1. NbRuNiAl (space group I-4m2), (100) slab, 6.0 Å film: r²SCAN E_surf 2.40 J m⁻²
2. hafnium oxide (HfO2) (space group Pmn21), (100) slab, 6.8 Å film: HSE12s E_vac − E_CBM 1.71 eV [lab value: HfO2 (phase not stated): electron affinity 2.7 eV]
3. CaTiNbIr2 (space group I-4m2), Sc replacing Ca, 1 in 5: HSE density of states within about 0.4 eV of the Fermi energy 0.480 states/eV per atom
4. GdLa2O3 (space group P-3m1): SevenNet-l3i5 (machine-learned potential) E_form -2.84 eV atom⁻¹